DFT results

Compound & Case & Theory & Remark & Result \\
\hline
gas-phase reaction Hf(tBu)Cl3 → HfHCl3 + Me2C=CH2 & - & ωB97M(2)//PBE0-D3(BJ) & not checked against measurements & reaction enthalpy at 298 K 119.8 kJ/mol \\
CH3N(CH3)CHC(CH3)(O)O* on Cu(111) & - & rev-vdW-DF2 & - & net Bader charge on the adsorbate -0.66 e; work function change on adsorption (one adsorbate per 0.9 nm²) -1.74 eV; highest harmonic wavenumber of the adsorbate 3089 cm-1 \\
c-[CCH(O)CHCH2CHCH]* + O* → c-[CCH(O)CHCHCHCH]* + OH* on Ir(211) & - & optB88-vdW//rev-vdW-DF2 & not checked against measurements & reaction energy (each species adsorbed separately) -0.04 eV \\
β-Si3N4(0001) with surface group densities of 6.0 nm⁻² for NH2 and 6.0 nm⁻² for NH & etch step (*N)ZrF3 + H2O(g) → *NH + ZrF3(OH)(g) (H2O breaking the last Zr-N back bond; once the site has reacted with 2 HF; Zr in place of the reacting Si atom; the site also has a dative bond to *NH2), computational cell spanning 1.50 nm² in the surface plane & HSE06-D3(BJ)//r2SCAN+rVV10 with a ωB97M-V cluster correction & not checked against measurements & adsorption energy before reaction (negative if bound) -0.51 eV; reaction energy (from the separated reactants to the separated products) 1.00 eV; reaction energy (from the separated reactants to the adsorbed products, before desorption) -0.90 eV; desorption energy of the gaseous product 1.90 eV \\
gas-phase reaction BBr3(PH3) → BBr3 + PH3 & - & a collision-limit estimate on CCSD(T)//PBE0-D3(BJ) & not checked against measurements & log10 of an upper bound on the high-pressure rate constant in s⁻¹ (200 °C) 12.8 \\
gaseous InH(NMe3) & name: hydrido(trimethylamine)indium & ωB97M-V//ωB97X-D3(BJ) & not checked against measurements; the ion is at best metastable & anion vertical detachment energy (the anion is in loosely held pieces) 0.32 eV \\
one Pb atom on free-standing pristine monolayer GaS & where it lands, in a periodic sheet of 64 atoms & HSE06+rVV10 on r2SCAN+rVV10 geometries & - & highest filled level relative to the vacuum (on the atom's side) -4.34 eV; lowest empty level relative to the vacuum (on the atom's side) -3.68 eV \\
O vacancy occupied by a single H atom in a-InGaZnO4 & 5-site average, local environment 2 Ga + 1 Zn & HSE06 & a learned potential made the glass; not checked against measurements; the RPA puts such levels lower in energy; leaves out sites that trap nothing; some of its traps are shallow in r2SCAN, and may ionise in a larger cell & transition level below conduction band (+1/-1) -0.76 eV; transition level below conduction band (+1/-1, after any downhill hop at each charge) -0.78 eV \\
the reaction Ru(EtCp)2(g) + 1/2 [AlCl3]2(g) + 13/2 H2(g) → RuAl(s) + 7 C2H4(g) + 3 HCl(g) & - & optB88-vdW//rev-vdW-DF2 & this method missed its lab check, putting depositions too far uphill & electronic reaction energy 4.73 eV; reaction free energy with each gas at 1 bar (200 °C) 2.70 eV; reaction free energy with each gas at 1 bar (300 °C) 2.18 eV; reaction free energy with each gas at 1 bar (400 °C) 1.68 eV \\
the reaction Mo(CO)2(NO)* → Mo(CO)(NO)* + CO* on Mo(110) & - & rev-vdW-DF2 & the barrier may be far too high, as the path may not begin at the reactant's lowest pose & Mo-C distance in the transition state (breaking bond) 3.09 Å; magnitude of the transition state's imaginary frequency (rigid slab) 56 cm-1; net Bader charge on the adsorbate in the transition state -2.48 e; zero-point correction to the forward barrier 0.01 eV \\
Na atom inserted into amorphous In2O3 & electron chemical potential at midgap & HSE06 on r2SCAN geometries & not checked against measurements; a learned potential made the glass & most stable charge state 1 e \\
non-crystalline In–Ga–Zn oxide with [In]:[Ga]:[Zn] = 3:1:1 & In atom (bonded to 5 O; 3.14 Å from the defect) at interstitial H (charge +1; as a hydroxyl; nearest metals Ga at 2.5 Å, Zn at 2.6 Å, In at 2.7 Å, In at 2.9 Å and In at 3.1 Å) & r2SCAN & not checked against measurements; a learned potential made the glass; without the cell's charged background, about 0.2 eV higher per unit of positive charge; with the core hole its sign may differ & initial-state In 1s binding-energy shift (relative to its element's mean in the defect-free film) -0.26 eV; initial-state In 1s binding-energy shift (relative to the same atom without the defect) 0.12 eV \\